Within HSE06, the (100) surface of Ti4Fe in I4/m (10.6 Å film) is found to have a calculated band gap of 0.00 eV. Within HSE06, a neutral Si interstitial in LaSi2TaO8 in I-4 (24-atom cell, from the pure elements) (remark: doubtful: it includes the strain energy of another functional's geometry) is found to have a formation energy of 3.64 eV. Within r2SCAN+D4, the (001) surface of K4InBr5 in I4/m (9.8 Å film) is found to have a surface energy of 0.16 J/m². Cs substituting for Ba in BaCrS2 in P4/nmm (1 in 8) was studied in PET-OMat-S (machine-learned potential), where its substitution energy equals 1.74 eV. Within PBEsol, the (100) surface plane of tantalum cobalt silicide (Ta2CoSi2) in #12 (4.2 Å film) is found to have a work function of 4.44 eV. A B atom occupying an Al lattice site (B(Al)) (site 2 of 3) in indium aluminum nitride (InAlN2) in #8 (1 in 8) was studied in r2SCAN, where its substitution energy equals 1.82 eV. Within PET-OMAD-S (machine-learned potential), neutral antisite Ga on the As sublattice (Ga(As)) in Ba2GaAsP in #59 (30-atom cell, from the pure elements) is found to have a formation energy of 1.92 eV. A neutral Al-on-Fe antisite in La2FeAlO6 in R-3 (40-atom cell) was studied in PBEsol+DMFT (remark: not the ground state), where its largest lasting moment of a d shell in the paramagnet equals 4.685 μB and its largest instantaneous moment of a d shell equals 4.713 μB. Within LDA, zirconium manganese gallium germanide (ZrMn6GaGe5) in #187 is found to have a density of states within about 0.4 eV of the Fermi level of 0.577 states/eV per atom, a spin polarisation near the Fermi level of 13.51 % and a largest spin moment on one atom of 2.273 μB. A Hf atom occupying a La lattice site (Hf(La)) (site 2 of 2) in alpha-La2W2O9 (1 in 4) was studied in r2SCAN, where its net spin moment of the cell equals 1 μB. Within BEEF-vdW, a Lu atom occupying an Y lattice site (Lu(Y)) in yttrium aluminum oxide (Y3AlO) in #221 (1 in 24) is found to have a substitution energy of 0.23 eV. The (100) surface plane of Sr-Mg-Pt-Zn compound SrMgPt2Zn in #119 (4.2 Å film) was studied in PBEsol, where its work function equals 3.34 eV. Within PET-MAD-S 1.6+D3(BJ) (machine-learned potential), an ultrathin sheet of LaFAt2 in #160 (1 layer) is found to have a formation energy of -2.52 eV per atom. Within HSE06, a neutral Co-on-Ru antisite (next to 3 Co and 9 Ru) in Ru3Co in P-6m2 (36-atom cell) (remark: doubtful: the cells may be in different spin or electronic states, so their differences needn't come from the stated change) is found to have a density of states within about 0.4 eV of the Fermi level of 0.614 states/eV per atom, a spin polarisation near the Fermi level of -4.87 %, a net spin moment of the cell of 22.72 μB and a largest spin moment on one atom of 2.282 μB. La2Y3 in R-3m was studied in r2SCAN+SOC, where its formation energy equals 0.02 eV per atom. Within HISS, SrBiO2Br in P21/m is found to have a calculated widest gap near the Fermi level of 5.080 eV and a calculated gap between filled and empty levels of 5.080 eV. Within HSE06, the Ba-Ga-Al compound BaGaAl in #129 (remark: doubtful: it includes the strain energy of another functional's geometry) is found to have a formation energy of -0.44 eV per atom. A neutral Zn-on-In antisite (site 1 of 3) in MgLa2Zn3In4 in P-4m2 (30-atom cell) was studied in WC, where its density of states within about 0.4 eV of the Fermi level equals 0.376 states/eV per atom. Within r2SCAN+rVV10, the neutral S vacancy (V(S)) (next to 2 Hf and 1 Zr) in Hf3ZrS2Se6 in #8 (36-atom cell, from the pure elements) (remark: doubtful: it includes the strain energy of another functional's geometry) is found to have a formation energy of 4.10 eV. Within HSE06, the (001) surface plane of Zr-Cd compound ZrCd in #129 (8.9 Å film) is found to have a calculated band gap of 0.00 eV. The (11-20) surface plane of V-Ru-Zn compound V3Ru4Zn in #166 (6.3 Å film) was studied in HSE06, where its work function equals 4.79 eV. Within HSE06, neutral antisite La on the Cu sublattice (La(Cu)) (8-fold site) in La-Cu-Ga compound LaCu4Ga6 in #187 (33-atom cell, from the pure elements) (remark: doubtful: it includes the strain energy of another functional's geometry) is found to have a formation energy of 2.41 eV. A Sn atom occupying an In lattice site (Sn(In)) (site 1 of 8) in In4P3Sb in #1 (1 in 16) was studied in HSE06 (remark: doubtful: it includes the strain energy of another functional's geometry), where its substitution energy equals 1.22 eV. Neutral antisite Ni on the P sublattice (Ni(P)) (10-fold site) in nickel phosphide (Ni12P5) in #2 (34-atom cell) was studied in HSE06, where its density of states within about 0.4 eV of the Fermi level equals 0.351 states/eV per atom. Ti2Co3Ga in P-3m1 was studied in MACE-MPA-0 (machine-learned potential), where its formation energy equals -0.48 eV per atom. Br substituting for Se in stannite Cu2CdGeSe4 in I-42m (1 in 16) was studied in HSE06, where its calculated gap between filled and empty levels equals 0.000 eV. A neutral Ga-on-P antisite (site 2 of 2) in InGa7P2As6 in P1 (32-atom cell) was studied in HSE06, where its calculated widest gap near the Fermi level equals 0.627 eV and its calculated gap between filled and empty levels equals 0.000 eV. Within HSEsol, CrGeO4 in I41md is found to have a net magnetic moment of 0.33 μB per atom. A Lu atom occupying a Sn lattice site (Lu(Sn)) in Ni-Sn compound Ni3Sn in #194 (1 in 6) was studied in LDA, where its density of states within about 0.4 eV of the Fermi level equals 0.857 states/eV per atom. A Mg atom occupying an In lattice site (Mg(In)) in Pd-Zn-In compound Pd2ZnIn in #123 (1 in 8) was studied in r2SCAN, where its substitution energy equals -0.66 eV. the CaNi2SiAs (100) surface in #107 (7.9 Å film) was studied in PBEsol, where its work function equals 4.16 eV. Within LDA, an In atom occupying a Co lattice site (In(Co)) in cobalt zirconium silicide (Co2ZrSi2) in #139 (10% In) is found to have a density of states within about 0.4 eV of the Fermi level of 0.603 states/eV per atom.